Simulation summary

a-In-Zn-O (cation ratio In:Zn = 2:1), O atom (bonded to 3 In and 1 Zn; 3.60 Å from the defect) at interstitial H (charge +1; as a hydroxyl; nearest metals Zn at 2.5 Å, In at 2.6 Å, In at 2.7 Å, In at 3.1 Å and Zn at 3.1 Å); r2SCAN (remark: not checked against measurements; a learned potential made the glass; includes a lasting rearrangement of the glass; without the cell's charged background, about 0.2 eV higher per unit of positive charge; with the core hole its sign may differ); O 1s XPS binding energy shift (initial-state approximation) referenced to the mean of all O sites in the defect-free film: -0.16 eV; O 1s binding energy shift in the initial-state approximation, relative to the same atom without the defect: 0.09 eV